Simulation summary

At the DFT-r2SCAN level, orthorhombic CrYB4 in #65 (ISPIN = 1) shows a shear modulus of 212 GPa and a Young's modulus of 481 GPa.
At the DFT-r2SCAN level, tetragonal UKAsS in #129 shows a density of 4.54 g/cm³, an energy above competing phases of 231 meV/atom, a cohesive energy of 4.19 eV/atom and a states at Fermi level of 0.45 per eV per atom.
At the DFT-r2SCAN level, TlCuHfSe3 in Cmcm shows an energy of formation of -1.0 eV per atom.
According to DFT-PBE, trigonal VCrLiF6 in #163 has a volume of 11 Å³ per atom.